Calculated properties

## SiHBr* on Mo(110)
rev-vdW-DF2 results
remark: some starts fell apart, so it may be short-lived
shortest Si–Mo bond length between adsorbate and surface: 2.46 Å
shortest H–Mo bond length between adsorbate and surface: 1.84 Å
Si–H bond distance in the adsorbate: 1.71 Å
Si–Br bond distance in the adsorbate: 2.24 Å